DFT results

According to MS-PBEl, ordered Mg0.5Hg0.5S0.75Te0.25 (space group Cmmm) has a mean atomic volume of 21.9 A^3/atom.
At the r2SCAN-L level, Sc2S (space group P4/nmm) (+1.5% isotropic strain within the (100) plane) shows a mean atomic volume of 20.7 A^3/atom.
According to GGA-PBEsol, Al6P5Sb (space group P3m1) has a mean atomic volume of 21.7 A^3/atom.
According to PET-OMat-S (machine-learned potential), AgCaAsO4 (space group Cmcm) has a mean atomic volume of 14.4 A^3/atom.